DFT results

1. adsorbate-free Cu (111) facet, surface Cu atom (bonded to 9 Cu, and to O of the adsorbate; 0.1 Å above the adsorbate-free surface's top heavy atom; one of 3 alike) beside intact adsorbed Ge(OMe)4, surface coverage 1.14 nm⁻²: r2SCAN+rVV10 (remark: at best metastable, as a reacted form is lower) minimum Cu–Cu bond length 2.49 Å, Cu-Cu bond length (max) 2.61 Å, substrate–adsorbate bond distance d(Cu–O) 1.99 Å